Calculated properties

Calculations on Y5Zn4Al (space group P4/mmm) with r²SCAN yield a bulk modulus of 66 GPa.

Calculations on Zn<sub>2</sub>IrSc<sub>8</sub> (space group C2/m) with r²SCAN yield a bulk modulus of 75 GPa.

With r²SCAN, we obtain for MnFeCo6 (space group Amm2) a bulk modulus of 191 GPa.

With r²SCAN, we obtain for CaAuAl (space group P4/nmm) a bulk modulus of 66 GPa.

Calculations on MnSO3 (space group P21/c) with r2SCAN+U yield a bulk modulus of 40 GPa.

Calculations on Ru<sub>2</sub>Ba<sub>5</sub>O<sub>10</sub> (space group P6<sub>3</sub>/mmc) with r²SCAN yield a bulk modulus of 89 GPa.

Calculations on Y6CoS5 (space group C2/m) with r²SCAN yield a bulk modulus of 81 GPa.

Calculations on HfTe<sub>4</sub> (space group P4/mcc) with r2SCAN+rVV10 yield a bulk modulus of 32 GPa.

With r²SCAN, we obtain for Fe4CoSiB2 (space group I4/mcm) a bulk modulus of 208 GPa.

Calculations on InB<sub>4</sub>O<sub>7</sub> (space group Pmn2<sub>1</sub>) with r²SCAN yield a bulk modulus of 144 GPa.

With r2SCAN+rVV10, we obtain for AlInS<sub>3</sub> (space group Cmc2<sub>1</sub>) a bulk modulus of 40 GPa.

With r²SCAN, we obtain for AlZnSr<sub>4</sub> (space group P4/mmm) a bulk modulus of 19 GPa.

With r2SCAN+rVV10, we obtain for NiPS<sub>4</sub> (space group C2/m) a bulk modulus of 48 GPa.

Calculations on Al<sub>12</sub>Mn<sub>7</sub> (space group P-1) with r²SCAN yield a bulk modulus of 96 GPa.

Calculations on PbSe2 (space group Pa-3) with r2SCAN+rVV10 yield a bulk modulus of 43 GPa.

Calculations on Mo<sub>4</sub>W<sub>2</sub>TaTi<sub>2</sub> (space group C2/m) with r²SCAN yield a bulk modulus of 227 GPa.